DFT results

transition-state theory on r2SCAN+rVV10 gives the reaction O-H* + Mo(C6H6)2 → O-Mo(C6H6)(C6H6·H)* on methylated amorphous SiO2 as a model for SiOCH, with 2.8 Si–CH3 nm⁻² and 1.4 OH nm⁻² (1.45 nm² cell, gas at 10 Pa) (remark: this method missed its lab check on sticking probabilities; a lower path may exist; one patch of a glass that a learned potential made; the slab may have a lower form) a Arrhenius activation energy of the reaction from the adsorbed state (250 °C) of 1.34 eV, a log10 of the prefactor of the reaction from the adsorbed state in s⁻¹ (250 °C) of 12.1, a log10 of the rate constant of the reaction from the adsorbed state in s⁻¹ (250 °C) of -0.8 and a log10 of the reverse rate constant in s⁻¹ (250 °C) of 2.9.
transition-state theory on rev-vdW-DF2//r2SCAN+rVV10 predicts that the reaction Mo(NMe2)4 → Mo(NMe2)3* + NMe2* (Mo(NMe2)4 = tetrakis(dimethylamido)molybdenum) at a full inhibitor layer of aniline (bound by aniline → C6H6N* + ½ H2; 2.0 per nm²), less one molecule per cell, on bare W(110) surface (1.48 nm² cell, gas at 10 Pa) (remark: not checked against measurements; with estimated vibrations) has a Arrhenius activation energy of the reaction from the adsorbed state (250 °C) of 0.11 eV, a log10 of the rate constant of the reaction from the adsorbed state in s⁻¹ (250 °C) of 12.0, a log10 of the reverse rate constant in s⁻¹ (250 °C) of 5.4 and a log10 of the reaction probability per collision (250 °C) of 0.0.
transition-state theory on HSE06-D3(BJ)//r2SCAN+rVV10 gives the reaction N-H* + SiMe3(NMe2) → N-SiMe3* + HNMe2 (SiMe3(NMe2) = (dimethylamino)trimethylsilane) on amorphous Si3N4 with F and NH surface densities of 4.3 and 4.3 nm⁻², respectively (1.16 nm² cell, gas at 10 Pa) (remark: r2SCAN+rVV10 missed its lab check on sticking probabilities; its edge-sharing tetrahedra may be unusually reactive; one patch of a glass that a learned potential made; the slab has a lower form) a Arrhenius activation energy of the reaction from the adsorbed state (250 °C) of 1.21 eV, a log10 of the rate constant of the reaction from the adsorbed state in s⁻¹ (250 °C) of 0.1, a log10 of the reverse rate constant in s⁻¹ (250 °C) of -3.8 and a log10 of the reaction probability per collision (250 °C) of -10.9.
transition-state theory on optB88-vdW//r2SCAN+rVV10 gives the reaction Ru(EtCp)2 → C14H17Ru* + H* (by C-H scission; Ru(EtCp)2 = bis(ethylcyclopentadienyl)ruthenium) at a full inhibitor layer of iodoethane (bound by EtI → C2H4* + I* + ½ H2; 2.5 per nm²) on bare Ru(0001) (1.57 nm² cell, gas at 10 Pa) (remark: not checked against measurements; the inhibitors move aside, over an unknown barrier; with estimated vibrations) a Arrhenius activation energy of the reaction from the adsorbed state (250 °C) of 1.18 eV, a log10 of the rate constant of the reaction from the adsorbed state in s⁻¹ (250 °C) of 1.5, a log10 of the reverse rate constant in s⁻¹ (250 °C) of 8.8 and a log10 of the reaction probability per collision (250 °C) of -7.7.